{"formula": "clean Pt(111) surface", "case": "surface Pt atom (bonded to H and 9 Pt; 0.1 Å above the adsorbate-free surface's top heavy atom; one of 3 alike) beside the adsorbed product of the step H2O → OH* + H* (H2O dissociates at a bond to H), adsorption density 0.94 nm⁻²", "xc": "RPBE ΔSCF on r²SCAN+rVV10 geometries", "remark": "the program warned about the relaxation's electronic state; the product may have lower forms", "EB(Pt 4f7/2) (EF = 0, calibrated to one experimental line) [eV]": 70.84, "Pt 4f7/2 chemical shift referenced to the substrate's own Pt 4f7/2 line [eV]": -0.22}